Simulation summary

| Crystal | Space group | System | Theory | Remark | Result |
|---|---|---|---|---|---|
| clean In₀.₅Ga₀.₅As(110) | - | C atom (bonded to H and 2 O) of intact adsorbed HCOOH, coverage 0.69 per nm² | r²SCAN+rVV10 | the alloy is an ordered stand-in | interatomic distance between bonded C and H atoms 1.09 Å; smallest bonded C–O distance 1.23 Å; distance from C to its farthest bonded O neighbor 1.30 Å; height above the topmost non-hydrogen atom of the adsorbate-free surface 1.8 Å |
| Ruddlesden-Popper Sr5Ti4O13 with 2 La for Sr and 2 Na for Sr in 2 formula units | - | lowest arrangement found, stress-free, space group P1, the ideal Ruddlesden-Popper cell's axes a ≤ b | DFT-LDA | not checked against measurements | a-axis lattice constant 3.823 Å; unit-cell edge length b 3.827 Å; unit cell parameter c 35.592 Å; volume per f.u. 260.38 Å³; average bond angle at anions shared by neighboring octahedra 166.6 deg; greatest deviation of any interaxial angle from 90° 0.1 deg |
| gallium zinc oxide (amorphous, 1 Ga per 5 Zn) | - | Zn atom (bonded to 4 O; 3.23 Å from the defect) at an O vacancy holding one H (charge -1; as H on metal; the missing O was bonded to 1 Ga and 3 Zn; nearest metals Zn at 1.6 Å, Zn at 2.2 Å, Zn at 2.2 Å, Ga at 2.3 Å and Zn at 3.3 Å) | HSE06 on r²SCAN geometries | such values missed their lab check; a learned potential made the glass; it may ionize in a larger cell; metals trap two of the electrons, and in HSE06 such forms are almost never as stable as charge +1 | C_Q(⁶⁷Zn) 17.5 MHz |
| amorphous mixed oxide of indium, gallium and zinc in the atomic proportions 2:1:1 | - | Zn atom (bonded to 4 O; 3.88 Å from the defect) at an O vacancy holding one H (charge -1; as H on metal; the missing O was bonded to 1 In, 2 Ga and 1 Zn; nearest metals Ga at 1.6 Å, Ga at 1.6 Å, Zn at 2.1 Å, In at 2.1 Å and In at 3.7 Å) | LAK on r²SCAN geometries | such values missed their lab check; a learned potential made the glass; it may ionize in a larger cell; metals trap two of the electrons, and in HSE06 such forms are almost never as stable as charge +1 | C_Q(⁶⁷Zn) -20.2 MHz |
| titanium nitride | Fm3̄m | ordered alloy with tungsten at a site fraction x = 1/8 on the titanium sublattice, neutral Ti7WN8 cell of symmetry Fm-3m, in tension along [100], other stresses relaxed | DFT (PBEsol) | not checked against measurements; earlier instabilities weren't tested; the pure host has one before its peak | ideal tensile strength σ_ideal at the first Cauchy stress maximum 35.2 GPa; nominal tensile strain at the stress maximum 13.6 % |
| aluminum nitride | - | Ni_{Al}, charge -2, 1 unpaired electron | DFT (PBEsol) | - | shortest Ni–N distance around Ni (×2) 1.98 Å; 3rd shortest Ni–N interatomic distance 2.00 Å; interatomic distance r(Ni–N) to the 4th closest N atom 2.27 Å |
| osmium monosilicide | Pm3̄m | free-standing [110] NW (diameter 0.56 nm), 8 atoms per repeat, as Os4Si4 | r2SCAN meta-GGA | magnetic here, unlike the bulk, perhaps spuriously | highest atom-resolved magnetic moment 0.61 μB; minimum local magnetic moment (negative if antiparallel to the largest) -0.01 μB; summed site magnetic moments Σm_i per 8-atom cell 2.30 μB |
| single-atom F adsorbate on the S face of unsupported Janus 2H WSSe monolayer | - | - | r²SCAN+rVV10 + spin-orbit coupling | such values missed their lab check | (+/0) level relative to the valence band maximum 0.28 eV; (+/0) level's depth below the conduction band minimum 1.29 eV; CTL (+1/0) w.r.t. vacuum -5.14 eV; (0/-) level relative to the valence band maximum 0.90 eV; (0/-) level's depth below the conduction band minimum 0.68 eV; CTL (0/-1) w.r.t. vacuum -4.53 eV |
| amorphous Ga-Zn oxide (Ga:Zn = 5:1) | - | O atom (bonded to 3 Ga at 1.84 to 1.96 Å), defect-free, quenched sample 4 | LAK on r²SCAN geometries | such values missed their lab check; a learned potential made the glass | ¹⁷O C_Q 4.87 MHz |
| clean GaAs(110) | - | surface Ga atom (bonded to 3 As, and to O of the adsorbate; 0.5 Å below the adsorbate-free surface's top heavy atom) beside intact adsorbed HCOOH, coverage 0.74 per nm² | r²SCAN ΔSCF on r²SCAN+rVV10 geometries | its lab check passed, but had no case like this; its calibration, in a metal, may not carry over | binding energy E_b of the gallium 2p3/2 level with respect to the vacuum level of the surface without adsorbates (calibrated to one measured line) 1122.03 eV |
| gas-phase protolysis Ni(CH2CHCH2)Cp + CH3C(O)OH → Ni(CH2CHCH2)(CH3C(O)O) + CpH | - | - | ωB97M-V//ωB97X-D3(BJ) | - | ratio of the Eckart tunneling-corrected to the uncorrected rate constant for the highest TS at 100 °C 4.9; ratio of the Eckart tunneling-corrected to the uncorrected rate constant for the highest TS at 200 °C 2.6; ratio of the Eckart tunneling-corrected to the uncorrected rate constant for the highest TS at 300 °C 1.9; ratio of the Eckart tunneling-corrected to the uncorrected rate constant for the highest TS at 400 °C 1.6 |
| amorphous-phase Ta₃N₅ | - | one He atom | transition-state theory on r²SCAN on r²SCAN+rVV10 geometries | not checked against measurements; a learned potential made the glass; uncertain by an order of magnitude or more; a real film may be far more permeable | log10 permeability in mol/(m s Pa) at 25 °C (dilute-gas limit, median of 5 cells) -45.2; log10 permeability in mol/(m s Pa) at 200 °C (dilute-gas limit, median of 5 cells) -33.5; log10 permeability in mol/(m s Pa) at 400 °C (dilute-gas limit, median of 5 cells) -27.6 |
| cubic indium oxide | - | Be_{In}, charge +1, spin 1, on the In site with 6 O at a mean 2.19 Å, about C1 symmetry, nucleus: In with 6 O at 2.12 to 2.27 Å, 2.23 Å from the atom with the most spin | PBEsol on HSE06 geometries | a lower, rearranged state exists | quadrupolar coupling constant C_Q of ¹¹⁵In 102 MHz; spin density integrated over the atom's Voronoi cell -0.005 electrons |
| indium gallium oxide (amorphous, 1 In per 2 Ga) | - | O atom (bonded to 3 In and 1 Ga at 2.07 to 2.25 Å), defect-free, quenched sample 3 | r²SCAN with semicore states | such values missed their lab check; a learned potential made the glass | ¹⁷O C_Q 2.07 MHz |
| SiOCN glass (H atomic fraction 11%, model stoichiometry Si₄₀O₄₀N₁₈C₁₀H₁₄) | - | reaction Si-O + H2S → Si-SH + H-O of one molecule with one Si-O bond, at the bond with the lowest transition state found | r²SCAN on r²SCAN+rVV10 geometries | barely checked against measurements; the glass is a bond-switching model; probably about 0.2 eV too low, to judge by coupled cluster on molecules | reaction barrier measured from the molecule's most stable state beside the bond 1.56 eV |
| aqueous cleavage of the Ti-N bond of Ti(NH2)3-NHTi(NH2)3 (a cluster model of a nitrogen-rich nitride of Ti) by HO2⁻ (keeping its O-O bond) | - | 3 further explicit waters, etchant at 1 mol/L, a path on which the metal first binds the new group | r²SCAN-D4/SMD//B3LYP-D4 | this method missed its lab check; includes the metal's uptake of water; the metal may hold too few waters; forms with a further bridge, which can be much lower, were left out | Gibbs energy of the fourth intermediate relative to the separated reactants, with the bond whole and a new group other than water on the metal, 25 °C -422.8 kJ/mol; TS4 Gibbs energy ΔG referenced to the separate reactants at 25 °C (Ti–N bond rupture) -384.4 kJ/mol; product-complex free energy at 25 °C, referenced to the free reactants -409.8 kJ/mol |